DFT results

Calculations on the transfer of one hydrogen atom from CH3CH2OH* to the surface, leaving CH2CH2OH*, on Mo(110) initially covered with 2.3 Cp rings/nm² (1.75 nm² cell) with harmonic transition-state theory on RPBE//rev-vdW-DF2 yield a log10(k_rev/s⁻¹) at 300 °C, per site at unit coverages of 4.7.
With harmonic transition-state theory on RPBE//rev-vdW-DF2, we obtain for HI* → H* + I* on CH2CHCH2-precovered Ru(0001) (2.9 CH2CHCH2/nm²) (1.02 nm² cell) a log10(k_rev/s⁻¹) at 300 °C, per site at unit coverages of -6.2.